{"formula": "protolytic elimination of HBr from SiBr3I + HI to form SiBr2I2 in the gas phase", "xc": "PBE0-D3(BJ)//ωB97X-D3(BJ)", "remark": "the same calculation in ωB97M-V missed its lab check on activation energies", "enthalpy of activation at 298 K (singlet pathway, from separated reactants) [kJ/mol]": 148.6}
{"formula": "the gas-phase protolysis Ir(cod)Cp + HI → Ir(cod)I + CpH", "case": "cod: 1,5-cyclooctadiene", "xc": "PW6B95-D3(BJ)//ωB97X-D3(BJ)", "remark": "the same calculation in ωB97M-V missed its lab check on activation energies; the saddle lies below the separated products", "enthalpy of activation at 298 K (singlet pathway, from separated reactants) [kJ/mol]": 68.5}